First-principles data

Task: estimate the hybrid DFT (HSE06) result for Ti2NbCoIr2Al6 (Amm2).
Answer: calculated band gap 0.00 eV

Q: What does DFT (PBEsol) give for InAl2PAs2 (P3m1, #156) (remark: without LO-TO splitting)?
A: The highest zone-center phonon frequency is 413 cm-1.

Task: estimate the r²SCAN+rVV10 result for Ga2AlNP2 (I-4m2) (-3% uniaxial strain along [001]).
Answer: energy relative to the unstrained cell 5.005 meV/atom and uniaxial stress, positive in tension -2.986 GPa

Q: What does DFT (r2SCAN) give for BaLaAl2Ge2 (P-3m1, #164)?
A: The volume is 25.9 Å³/atom.

Q: What does hybrid DFT (HSE06) give for BaSrZn2In2 (P-3m1, #164)?
A: The formation energy is -0.38 eV/atom.

Q: What does hybrid DFT (HSE06) give for Sr2AuAs (R-3m, #166)?
A: The mean electron effective mass is 0.26 m_e.

Q: What does DFT (r2SCAN) give for B11 TiAg (uniaxial [110] strain of +2.4%)?
A: The lattice constant a is 2.913 Å, the lattice constant c is 8.120 Å, the density is 7.512 g/cm³, the mean distance to the nearest neighbour is 2.825 Å, the shortest distance from Ti to its first shell of neighbours is 2.761 Å and the longest distance from Ti to its first shell of neighbours is 2.959 Å.
Experiment gives unstrained TiAg (tP4, P4/nmm) a = 4.11 Å.

Q: What does HISS give for KNaBa2Br6 (R3, #146) ((0001) plane strained biaxially by +1.5%, remaining dimensions unchanged)?
A: The calculated band gap is 6.11 eV.

Q: What does DFT (r2SCAN) give for Pb3SeTe2 (P-3m1, #164)?
A: The elastic constant C33 is 65.78 GPa, the elastic constant C44 is 41.77 GPa, the Poisson's ratio (Hill average) is 0.249, the longitudinal speed of sound in a polycrystal is 3.175 km/s, the transverse speed of sound in a polycrystal is 1.834 km/s and the elastic Debye temperature is 188.9 K.

Task: estimate the DFT (PBEsol) result for PdPt2Bi2 (R-3m, #166) (ε_biax = -1% in the (0001) plane).
Answer: volume 20.7 Å³/atom

Task: estimate the mBEEF result for K3RbSeTe (R3m, #160) (remark: doubtful).
Answer: hole mass (harmonic mean over directions) 2.622 m_e

Q: What does DFT (r2SCAN) give for Zn4O3S (I-42m, #121)?
A: The volume is 13.4 Å³/atom.

Q: What does r²SCAN+D3(BJ)-ATM give for ZrGa2-type TiAl2 (ε_biax = -2% in the (100) plane)?
A: The density of states within about 0.2 eV of the Fermi level is 0.407 states/eV per atom, the energy relative to the unstrained cell is 10.13 meV/atom and the mean in-plane stress, positive in tension is -5.393 GPa.

Task: estimate the hybrid DFT (HSE06) result for Ba2GaNbO6 (Fm-3m, #225) ((111) plane strained biaxially by +3%, remaining dimensions unchanged).
Answer: calculated band gap 4.56 eV

Q: What does rev-vdW-DF2 give for Nb2P3 (P-6m2, #187)?
A: The formation energy is -0.74 eV/atom.

Q: What does r²SCAN+D3(BJ) give for Zr3S3Se2Te (P3m1, #156) ((0001) plane strained biaxially by -2.4%, remaining dimensions unchanged) (remark: without LO-TO splitting)?
A: The highest zone-center phonon frequency is 351 cm-1.

Task: estimate the optB88-vdW result for Mn2CuMoO6 (R3, #146).
Answer: net magnetic moment 0.69 μB/atom

Task: estimate the DFT (r2SCAN) result for SrZnP (C2/m).
Answer: calculated smallest direct gap 1.059 eV

Q: What does v2-sregTM give for NbNiPt (C2/c, #15) (ε_biax = +3% in the (001) plane)?
A: The density of states within about 0.2 eV of the Fermi level is 0.718 states/eV per atom.

Task: estimate the DFT (r2SCAN) result for Ba3Ca2SnS6 (C2, #5).
Answer: lowest optical phonon at the zone centre (negative if imaginary) 46.36 cm⁻¹, mean electronic relative permittivity 5.235 and long-wavelength refractive index (mean over directions) 2.288

Task: estimate the DFT (r2SCAN) result for YTiSi (P4/nmm).
Answer: density of states within about 0.2 eV of the Fermi level 0.946 states/eV per atom

Task: estimate the PET-OMat-S (machine-learned potential) result for RuNi2Cu (P-6m2, #187) ((11-20) plane strained biaxially by +1%, remaining dimensions unchanged).
Answer: energy relative to the unstrained cell 3.112 meV/atom and mean in-plane stress, positive in tension 4.103 GPa

Task: estimate the r²SCAN+SOC result for IrSbP (P21/c) (+3% biaxial strain in the (001) plane).
Answer: volume 19.5 Å³/atom

Q: What does DFT (r2SCAN) give for MgHg2Zn2S5 (Imm2, #44)?
A: The lowest optical phonon at the zone centre (negative if imaginary) is 12.52 cm⁻¹.

Q: What does hybrid DFT (HSE06) give for PdAuCu2 (R3m, #160)?
A: The density of states within about 0.2 eV of the Fermi level is 0.277 states/eV per atom and the mean Fermi velocity is 10.36 10⁵ m/s.

Q: What does DFT (PBEsol) give for CuFeSb (P4/nmm, #129)?
A: The elastic Debye temperature is 321.6 K.

Q: What does DFT (r2SCAN) give for Y2Ni2Sn (Immm, #71)?
A: The formation energy is -0.60 eV/atom.

Q: What does HSE12s give for Ta2MnFeRu4 (I4/mmm)?
A: The density of states within about 0.4 eV of the Fermi level is 0.261 states/eV per atom, the spin polarisation near the Fermi level is 45.85 %, the shear modulus (Hill average) is 129.0 GPa, the Young's modulus (Hill average) is 330.4 GPa, the largest spin moment on one atom is 4.326 μB and the Poisson's ratio (Hill average) is 0.281.

Task: estimate the DFT (PBEsol) result for SrCuIn2Sn (I4mm, #107).
Answer: bulk modulus 54 GPa

Q: What does DFT (PBEsol) give for Rb2K2Sr3CaBi4 (Fmm2)?
A: The lowest optical phonon at the zone centre (negative if imaginary) is 31.61 cm⁻¹.

Q: What does DFT (PBEsol) give for Re3Ga (Fm-3m) (on the lattice of Mn3Ga)?
A: The calculated band gap is 0.00 eV.

Task: estimate the DFT (PBEsol) result for δ′-Ti2N (I41/amd) (+2% biaxial strain in the (001) plane).
Answer: lowest optical phonon at the zone centre (negative if imaginary) 219.4 cm⁻¹